| Formula | Space group | System | Method | Remark | Result |
|---|---|---|---|---|---|
| Bi2Te3-type In$_{2}$Te$_{3}$ | - | - | rVV10 | - | density of states within about 0.4 eV of the Fermi level 0.393 states/eV per atom |
| SrIn5 | P6/mmm | neutral Sr-on-In antisite (14-fold site), 36-atom cell | BEEF-vdW | doubtful | density of states within about 0.4 eV of the Fermi level 0.551 states/eV per atom |
| Ru$_{6}$Ta$_{3}$Mo$_{3}$Ni$_{4}$ | Fmm2, No. 42 | - | MACE-MPA-0 (machine-learned potential) | - | transverse speed of sound in a polycrystal 2.611 km/s; elastic Debye temperature 361.6 K |
| Ta$_{2}$Ge | I4/mcm, No. 140 | N$_{i}^{0}$ defect, supercell size: 24 atoms, chemical potential limit: Ta-rich | DFT-PBEsol | - | formation energy -0.65 eV |
| Cu2InFeSe4 | I-42m | Cd substituting for Cu, 1 in 8 | SevenNet-l3i5 (machine-learned potential) | - | substitution energy -0.55 eV |
| Li$_{14}$Mn$_{2}$O$_{9}$ | P$\bar{3}$, No. 147 | - | DFT-r2SCAN | - | volume 9.3 Å³/atom |
| KNaSr2Br6 | R3 | neutral Br vacancy (site 2 of 2), 30-atom cell | DFT-r2SCAN | - | calculated widest gap near the Fermi level 3.686 eV; calculated gap between filled and empty levels 0.591 eV |
| ScTeSe | Cmcm | - | DFT-HSE06 | - | calculated band gap 0.00 eV |